{"compound": "the reaction CH3CNCH2* → CH3CNCH* + H* on Al/Ir-terminated IrAl(110)", "method": "rev-vdW-DF2", "remark": "not checked against measurements", "surface reaction energy ΔE, each adsorbate in its own cell [eV]": -0.43}
{"compound": "the aqueous oxidation of the Ga-As bond of GaCl2(H2O)-AsH2 (a cluster model of GaAs) by Br2", "system": "3 further explicit waters, etchant at 1 mol/L, multistep oxidation", "method": "LC-ωPBE-D3(BJ)/SMD//B3LYP-D4", "remark": "this method missed its lab check; the change with temperature is unreliable; the metal has fewer neighbors than in many solids, so may react far more easily than its film; the metal may hold too few waters; ωB97M-V's barriers on metals are below measured ones", "log10(k_Eyring/s⁻¹) per bond at 80 °C with 1 mol/L etchant": -4.7}
{"compound": "Cr single atom on a free-standing 1H-WS2 monolayer with a single O-for-S substitution in the top S layer", "method": "r2SCAN+rVV10", "remark": "not checked against measurements; the path crosses beside the opening; assumes that the spin changes freely", "through-layer migration barrier for an atom landing on the upper face, relative to its landing site [eV]": 3.60, "through-sheet diffusion barrier from below, starting at the landing site [eV]": 3.52}
{"compound": "CHCN(ads) → CH(ads) + CN(ads) on RuAl(100) with Al termination", "method": "optB88-vdW//rev-vdW-DF2", "remark": "the same calculation in rev-vdW-DF2 missed its lab check", "activation energy from the adsorbed reactant [eV]": 2.08}
{"compound": "monoclinic HfO2", "space_group": "P21/c, No. 14", "system": "point defect N_i, μ_tot(q = +1) = 0 μB, μ_tot(q = 0) = 1 μB, q = +1 in a metastable atomic configuration", "method": "hybrid DFT (HSE06)", "remark": "a lower electronic state was found; one vibration describes it poorly; such values missed their lab check", "Huang-Rhys parameter for charge state +1, from the relaxed geometry of charge state 0": 47, "effective vibrational energy ħΩ of the charge +1 state along the +1/0 configuration coordinate [meV]": 43, "effective vibrational energy ħΩ of the charge 0 state along the +1/0 configuration coordinate [meV]": 32}
{"compound": "gas-phase reaction [InH3]2 → 2 InH3", "method": "a collision-limit estimate on r2SCAN-D4//PBE0-D3(BJ)", "remark": "not checked against measurements", "log10 of the upper-bound first-order rate constant (s⁻¹) in the high-pressure limit at 200 °C": 5.0, "log10 of the upper-bound first-order rate constant (s⁻¹) in the high-pressure limit at 300 °C": 6.9, "log10 of the upper-bound first-order rate constant (s⁻¹) in the high-pressure limit at 400 °C": 8.3}
{"compound": "TiC", "space_group": "Fm-3m", "system": "interstitial Pt", "method": "PBEsol on r2SCAN geometries", "remark": "not checked against measurements; it pushes an atom of C off its site", "impurity formation energy of Pt with μ_Pt = E_bulk(Pt) [eV]": 6.87}
{"compound": "gas-phase reaction Al(acac)Cl2 → Al(CH3C(O)CHC(CH2)O)Cl2 + H", "system": "acac: acetylacetonate", "method": "a collision-limit estimate on ωB97M(2)//PBE0-D3(BJ) with Lindemann falloff", "remark": "not checked against measurements", "log10 of the upper limit to the rate constant in s⁻¹ at 300 °C in 100 Pa of N2": -19.3}
{"compound": "gas-phase dissociative electron attachment e⁻ + ZnCl(NEt2) → ZnCl⁻ + NEt2", "method": "ωB97M-V//ωB97X-D3(BJ)", "remark": "not checked against measurements", "reaction threshold energy from thermochemistry at 0 K [eV]": 0.80}
{"compound": "hydroxylated wurtzite ZnO(0001) (5.6 bridging OH nm⁻²) after F substitution of 3.7 OH nm⁻²", "system": "removal of one surface atom as ZnF2(g), in-plane supercell area: 1.08 nm2", "method": "HSE06//r2SCAN+rVV10", "remark": "not checked against measurements; an upper bound; the polar slab has an unscreened field", "removal energy of the most easily removed site found, with surface species providing any ligands [eV]": 3.55}
{"compound": "Hf0.5Zr0.5O2:Nd (18.8 cat%) in the monoclinic P21/c phase with compensating V_O on 4.69% of sites", "system": "zero external stress, random alloy modelled by one Hf13Zr13Nd6O61 SQS", "method": "DFT (PBEsol)", "remark": "not checked against measurements; a more distorted form of the stress-free monoclinic phase is lower", "min(apc, bpc, cpc) [angstrom]": 5.220, "bpc (apc ≤ bpc ≤ cpc) [angstrom]": 5.235, "longest pseudocubic lattice parameter [angstrom]": 5.352}
{"compound": "amorphous InGaZnO4 surface at a coverage of 6.9 OH per nm²", "system": "Cl atom (bonded to Si) of intact adsorbed SiH2Cl2, at a coverage of 0.86/nm²", "method": "r2SCAN on r2SCAN+rVV10 geometries", "remark": "one small patch, and a learned potential made the glass; the surface is metastable, as it has a lower form; at best metastable, as a reacted form is lower", "ground-state partial charge on Cl from Bader analysis [e]": -0.76, "Bader charge of Cl with the core hole (hole charge included) [e]": -0.03, "change in adsorbate Bader electron population from the ground state to the core-hole state (overestimates electron transfer)": 0.14}